| formula | symmetry | method | result |
|---|---|---|---|
| RbInAs | C2/m | r²SCAN+rVV10 shifted to the HSE06 gap | long-wavelength refractive index 2.97; high-frequency dielectric constant ε_∞ 8.80; n(589 nm) 3.48; birefringence in the long-wavelength limit 0.446; birefringence value (Δn) at λ = 589 nm 0.672; direct absorption onset at α = 1 μm⁻¹ 1.23 eV |
| CsRbNpF₆ | P3̄1c | r2SCAN | density-of-states mass of conduction electrons 29 m0; conduction-band effective DOS at 300 K 4e+21 per cm³; energy offset of the next same-spin conduction band 0.00 eV; hole density-of-states effective mass 31 m0; N_V (300 K) 4.3e+21 per cm³; separation of the two highest valence bands in the VBM spin channel 0.00 eV |